[HSE06+BSE] spinel Al₂CdO₄ in Fd3̄m, no. 227: refractive index at 589 nm including excitonic effects = 1.872
[HSE06+BSE] AlInMgO₄ in R3m, no. 160, under uniaxial strain of +1% in the [0001] direction: refractive index at 589 nm including excitonic effects = 1.899
[HSE06+BSE] Mg4HfSiO8 in F-43m: refractive index at 589 nm including excitonic effects = 1.842
[HSE06+BSE] CuLa₂LiO₂Se₂ in P4̄m2, no. 115: refractive index at 589 nm including excitonic effects = 2.660
[HSE06+BSE] Al₂SrO₄ in C2, no. 5, ε_biax = +1.5% in the (010) plane: refractive index at 589 nm including excitonic effects = 1.757; vs experiment: unstrained Al2SrO4 (P21): refractive index = 1.649 (at 589 nm, least principal value)
[HSE06+BSE] ZrHfGe₂O₈ in I4̄m2, no. 119, ε_biax = +1.6% in the (100) plane: refractive index at 589 nm including excitonic effects = 2.090
[HSE06+BSE] cubic TaKO₃: refractive index at 589 nm including excitonic effects = 2.378; vs experiment: refractive index = 2.24 (cubic perovskite, single crystal, paraelectric phase)
[HSE06+BSE] C in Fd-3m, +2.4% uniaxial strain along [111], other dimensions held: refractive index at 589 nm including excitonic effects = 2.529; vs experiment: unstrained C (diamond, Fd-3m): refractive index = 2.42 (average index)